Calculated properties

PBEsol predicts that a neutral P-on-As antisite (site 1 of 2) in Ga3PAs2 [P3m1] (under -0.75% of biaxial strain in the (0001) plane ({111} on the underlying cubic axes), 24-atom cell, from the pure elements) (remark: doubtful: it includes the strain energy of another functional's geometry) has a formation energy of -0.10 eV.

PBE gives Cs2AgCuO2 [C2/m] a hole effective mass (harmonic mean over directions) of 0.886 mₑ, a Voigt–Reuss–Hill shear modulus of 4.81 GPa and an aggregate Young's modulus Y (VRH) of 13.27 GPa.

Experimentally, Cu (Fm-3m) has a mean surface energy of 1.725 J/m² (crystal-vapour). PET-OMat-S (machine-learned potential) predicts that a (0001)-oriented surface of hcp copper [P6_3/mmc] (d_slab = 8.2 Å) has a surface formation energy of 1.41 J/m².

LDA gives a neutral Al interstitial in Ga5AlSb6 [P3m1] (36-atom cell) a computed largest spacing between adjacent energy levels near the Fermi level of 0.222 eV and a computed HOMO-LUMO gap of 0.000 eV.